Calculations on interstitial O paired with interstitial O in ordered Hf0.5Zr0.5O2 in No. 7 (polar orthorhombic phase, Hf and Zr in alternate (001) planes, charge 0, at a 3-fold site of O, C1 symmetry, atom: the other of the defect's two O, with 1 O, 2 Zr and 1 Hf as neighbours) with r2SCAN (remark: the structure may be metastable in r2SCAN) yield an ωE (stiffest axis, all other atoms clamped) of 698 cm⁻¹, a ν̃_E (intermediate-stiffness axis, all other atoms fixed) of 541 cm⁻¹ and a lowest vibrational wavenumber from the single-atom partial Hessian (all other atoms frozen) of 299 cm⁻¹. Calculations on Si on Hf's site next to Y on Hf's site in HfO2 in Pca21 (charge -1, C1 symmetry, atom: the defect's Si, with 4 O as neighbours) with r2SCAN yield an ωE (stiffest axis, all other atoms clamped) of 588 cm⁻¹, a ν̃_E (intermediate-stiffness axis, all other atoms fixed) of 566 cm⁻¹ and a lowest vibrational wavenumber from the single-atom partial Hessian (all other atoms frozen) of 475 cm⁻¹.